Within r²SCAN+rVV10, SiMeCl3 adsorbed on bare Rh(111) (coverage 1.01 per nm², intact) (remark: at best metastable, as a reacted form is lower in r2SCAN+rVV10) is found to have a net charge of the adsorbed species by Bader partitioning of 0.03 e and a ΔΦ_ads of -0.87 eV.